DFT results

## w-Zn$_{0.67}$Mg$_{0.33}$O with 2.08% Se on the anion sublattice, fully relaxed Zn$_{32}$Mg$_{16}$O$_{47}$Se supercell, one special quasi-random structure
HSE06 results
remark: not checked against measurements
static relative permittivity ε$_r$ normal to c at constant strain: 7.21
static dielectric tensor component ε$_{33}$ at fixed strain: 8.30

## amorphous InGaZnO$_4$, Ga atom (bonded to 4 O; 3.44 Å from the defect) at an O vacancy holding one H (charge +1; as H on metal; the missing O was bonded to 3 In and 1 Zn; nearest metals Zn at 1.9 Å, In at 2.0 Å, In at 2.4 Å, In at 2.4 Å and Ga at 3.5 Å)
r2SCAN results
remark: such values missed their lab check; a learned potential made the glass
⁷¹Ga quadrupole coupling C_Q (eQV_zz/h): 12.0 MHz
asymmetry η$_Q$ of the quadrupole coupling tensor: 0.37

## NH$_3$(ads) on CoSi$_2$(110) with Co/Si termination
RPBE//rev-vdW-DF2 results
remark: the same calculation in rev-vdW-DF2 missed its lab check
adsorption energy ΔE$_{ads}$ (exothermic negative): -0.65 eV

## non-crystalline In–Ga–Zn oxide with [In]:[Ga]:[Zn] = 2:1:1, O atom (neighbours Ga at 1.92 Å (which has 5 O), In at 2.05 Å (5 O), In at 2.16 Å (6 O); 2.69 Å from the defect) at interstitial H (charge -1; as H on metal; nearest metals Zn at 1.5 Å, Ga at 2.1 Å, In at 2.6 Å, In at 3.2 Å and Ga at 3.5 Å)
r2SCAN results
remark: not checked against measurements; a learned potential made the glass; usually not the lowest form at this charge; without the cell's charged background, about 0.2 eV higher per unit of positive charge; with the core hole its sign may differ
initial-state chemical shift of the O 1s binding energy from its mean in the defect-free film: -0.36 eV
initial-state oxygen 1s core-electron binding energy minus that of the same atom without the defect: -0.31 eV

## polar orthorhombic (Pca21) Hf$_{0.5}$Zr$_{0.5}$O$_2$ with Lu on 3.12% of the cation sites and Ta on 3.12% of the cation sites, unstressed, one Hf$_{15}$Zr$_{15}$LuTaO$_{64}$ special quasi-random structure, single-domain, long axis labelled 1, positive 3 along the polarization relative to the fluorite parent phase
PBEsol results
remark: not checked against measurements
piezoelectric modulus d$_{33}$: -2.2 pm/V
piezoelectric modulus d$_{31}$: -2.8 pm/V
piezoelectric modulus d$_{32}$: -2.3 pm/V
piezoelectric modulus d$_{15}$: -2.9 pm/V
piezoelectric modulus d$_{24}$: 8.5 pm/V
d$_{33,f}$ with in-plane substrate clamping, along c: -3.86 pm/V

## clean Mo(110) surface, reaction MoCl5 → MoCl4* + Cl* at a full inhibitor layer of tris(dimethylamino)(methyl)silane (bound by SiMe(NMe2)3 → SiC5H15N2* + C2H6N*; 1.3 per nm²), 10 Pa gas pressure, 1.54 nm² cell
transition-state theory on rev-vdW-DF2//r2SCAN+rVV10 results
remark: not checked against measurements; an upper limit; the adsorbed precursor is ionized, so this holds only at about one per cell; the inhibitors move aside, over an unknown barrier; with estimated vibrations
log10 of the net rate per site in s⁻¹ at 250 °C, ignoring competing reactions: 4.1
log10 of the net rate per site in s⁻¹ at 400 °C, ignoring competing reactions: 2.8
log10 of the net rate per site in s⁻¹ at 550 °C, ignoring competing reactions: -0.3

## amorphous SiO$_2$ with 4.1 OH/nm², reaction O-H* + HfCl4 → O-HfCl3* + HCl at a full inhibitor layer of 2,2,6,6-tetramethyl-3,5-heptanedione (enol) (bound by Hthd + OH* → C11H19O2* + H2O; 1.4 per nm²), simulation cell cross-section 1.45 nm²
ωB97M-V//r2SCAN+rVV10 results
remark: not checked against measurements; one patch of a glass that a learned potential made; the reference layer relaxed to a lower form; the slab has a lower form
E(adsorbed products) − E(separated reactants): -0.67 eV
overall energy change of reaction from isolated reactants to isolated products: -0.87 eV

## monoclinic HfO$_2$, Ta interstitial ($\mathrm{Ta_{i}}$)
r2SCAN with HSE06 band edges results
remark: a lower state may be missing; spin-orbit coupling matters here, and is left out; less sure for a partly filled d or f shell; an unsure finite-size correction; the host's gap may be too narrow
charge-state transition level (+4/+5) referenced to the VBM: 2.16 eV
charge-state transition level (+4/+5) under the CBM: 3.52 eV
charge-state transition level (+3/+4) referenced to the VBM: 2.98 eV
charge-state transition level (+3/+4) under the CBM: 2.71 eV
charge-state transition level (+2/+3) referenced to the VBM: 3.25 eV
charge-state transition level (+2/+3) under the CBM: 2.44 eV

## Ca/Ta co-substituted wurtzite GaN with cation-site fractions of 16.7% Ca and 8.33% Ta, no applied stress, one SQS realization with cell contents Ga$_{36}$Ca$_8$Ta$_4$N$_{48}$, uniformly poled (one domain)
r2SCAN results
remark: the same calculation in r2SCAN+rVV10 missed its lab check
piezoelectric modulus d$_{33}$: 6.1 pm/V
piezoelectric modulus d$_{31}$: -2.8 pm/V
piezoelectric modulus d$_{15}$: -4.3 pm/V
d$_{33,f}$ with in-plane substrate clamping, along c: 3.81 pm/V

## interstitial N solute at the Σ5 symmetric tilt grain boundary with boundary plane (210) and tilt axis [001] in L1_2-structured Al$_3$Sc, solute coverage 0.89 atoms/nm²
r2SCAN + Landauer transport results
remark: this method missed its lab check on pure metals' clean boundaries; may not be converged
solute contribution to the specific grain boundary resistance: 0.040 fΩ m²
resistance–area product (RA): 1.58 fΩ m²
electron reflection coefficient R (mean): 47.6 %
specific Landauer conductance (per unit area): 0.3016 ×10¹⁵ S/m²

## methylated silica glass (SiCOH) with three Si atoms for every two methyl groups (simulation cell Si$_{27}$C$_{18}$O$_{45}$H$_{54}$), reaction Si-CH3 + HCl → Si-Cl + CH4 of one molecule with one Si-CH3 bond, attack on Si bonded to 3 O and 1 C, cleaving one typical 1.84 Å bond to C that carries 3 H and 1 Si, at 107°, 112° and 113° to that bond
r2SCAN on r2SCAN+rVV10 geometries results
remark: not checked against measurements; the glass is a bond-switching model
reactant complex energy with respect to the isolated molecule and the empty glass: 0.23 eV

## gas-phase ion-pair dissociation e⁻ + SF$_2$Br → SFBr⁺ + F⁻ + e⁻
PBE0-D3(BJ)//ωB97X-D3(BJ) results
remark: not checked against measurements
thermochemical onset at 0 K: 8.34 eV